Calculated properties

formula & case & functional & remark & log10 of the rate constant from the adsorbed state in s⁻¹ at 400 °C \\
\hline
a-SiO$_{2}$ (4.1 OH/nm²) & reaction O-[C4H12NSi]* + MoCl5 → O-MoCl4* + [C4H12NSi]Cl at a full inhibitor layer of bis(dimethylamino)dimethylsilane (bound by SiMe2(NMe2)2 + H* → SiC4H12N* + C2H7N; 2.1 per nm²), in-plane cell area 1.45 nm², pressure of the gas 10 Pa & transition-state theory on rev-vdW-DF2//r2SCAN+rVV10 & not checked against measurements; one patch of a glass that a learned potential made; the slab has a lower form; with estimated vibrations & -7.2 \\